Calculated properties

orthorhombic CaRbBr2I [Pmma, no. 51], -1.2% uniaxial strain along [001] by DFT-LDA (remark: doubtful) -> hole mass (harmonic mean over directions) 1.079 m_e
GaAlO3 [R3m], +1% biaxial strain in the (0001) plane by DFT (PBEsol) -> hole mass (harmonic mean over directions) 0.736 m_e, energy relative to the unstrained cell 2.793 meV/atom, mean in-plane stress, positive in tension 4.850 GPa
orthorhombic zirconium germanate (ZrGeO4) [Cmmm, no. 65] by DFT (PBE) -> hole mass (harmonic mean over directions) 1.781 m_e
orthorhombic ordered W0.75Mo0.25Se2 [Imm2, no. 44] by rev-vdW-DF2 -> hole mass (harmonic mean over directions) 0.899 m_e
monoclinic ordered In0.4Al0.6As [C2, no. 5] by DFT (PBEsol) -> hole mass (harmonic mean over directions) 0.154 m_e
Li8SnO6 [R-3] by DFT (PBEsol) (remark: doubtful) -> hole mass (harmonic mean over directions) 2.048 m_e
hexagonal H4NF [P63mc, no. 186] by PBE+D3 (remark: doubtful) -> hole mass (harmonic mean over directions) 6.528 m_e
tetragonal barium platinum telluride (BaPt2Te3) [P41212, no. 92] by DFT-LDA (remark: doubtful) -> hole mass (harmonic mean over directions) 1.937 m_e
tetragonal ordered Sn0.5Si0.5C [P-4m2, no. 115], on the lattice of GeSiC2 by DFT-LDA -> hole mass (harmonic mean over directions) 0.431 m_e
Hf2ZrS5Se [P3m1] by PBE+D3(BJ) -> hole mass (harmonic mean over directions) 0.306 m_e
triclinic ordered AgMg0.5Hg0.5AsS3 [P1, no. 1], +0.75% uniaxial strain along [100] by DFT (PBEsol) -> hole mass (harmonic mean over directions) 0.885 m_e, energy relative to the unstrained cell 0.197 meV/atom, uniaxial stress, positive in tension 0.426 GPa
orthorhombic ordered W0.75Mo0.25S2 [Pmm2, no. 25], +1.6% biaxial strain in the (010) plane, other dimensions held by PBE+D3(BJ) -> hole mass (harmonic mean over directions) 0.618 m_e, energy relative to the unstrained cell 8.081 meV/atom, mean in-plane stress, positive in tension 4.506 GPa